triclinic Au$_{8}$ZnAl$_{2}$ (No. 2)
functional: r2SCAN+SOC
remark: doubtful: it includes the strain energy of another functional's geometry
formation enthalpy: -0.24 eV/atom

trigonal CsAu$_{3}$S$_{2}$ (No. 164), Cl on the S site, 1 out of 12
functional: MACE-MPA-0 (machine-learned potential)
substitutional energy: 0.16 eV

beta-U$_{2}$N$_{3}$, (0001) face, d$_{slab}$ = 11.3 Å
functional: PET-OMat-S (machine-learned potential)
specific surface energy: 1.07 J/m²

ScAg4 (I4/m), (110) surface, 4.6 Å film
functional: AM05
remark: doubtful: it includes the strain energy of another functional's geometry
specific surface energy: 1.40 J/m²

Ni2SnAs (Pmmn), (001) surface, 13.0 Å film
functional: r2SCAN+rVV10
specific surface energy: 1.34 J/m²

Ca2Zn3Al (Cm), Ag substituting for Zn (site 1 of 3), 8.33% Ag
functional: TASK
density of states N(E) averaged over approximately E$_{F}$ ± 0.4 eV: 0.385 states/eV per atom

Nb4SnSe8 (F-43m), (001) surface, 10.5 Å film
functional: HSE06
EA: 4.54 eV

orthorhombic Zn$_{2}$SnO$_{4}$ (No. 65), (110) face, d$_{slab}$ = 9.6 Å
functional: r2SCAN
EA: 4.64 eV
lab value: Zn2SnO4 (Fd-3m): electron affinity 4.33 eV

1T-TiTe$_{2}$ (No. 164)
functional: vdW-DF3-opt1
density of states N(E) averaged over approximately E$_{F}$ ± 0.4 eV: 0.532 states/eV per atom

hexagonal La$_{5}$Pb$_{3}$S (No. 193), Ga on the Pb site, 1 out of 12
functional: r2SCAN
lattice constant a: 9.633 Å
unit-cell parameter c: 7.174 Å
⟨d⟩ from the doped site to its 13 NNs: 3.678 Å
volume change per atom: -0.536 %

tetragonal Ca$_{2}$ScPt$_{7}$P$_{3}$ (No. 119), neutral missing Pt atom (site 3 of 4), 26 atoms/cell
functional: PBEsol
density of states N(E) averaged over approximately E$_{F}$ ± 0.4 eV: 0.344 states/eV per atom

NaAlSi (P4/nmm)
functional: r2SCAN+D3(BJ)
density of states N(E) averaged over approximately E$_{F}$ ± 0.2 eV: 0.105 states/eV per atom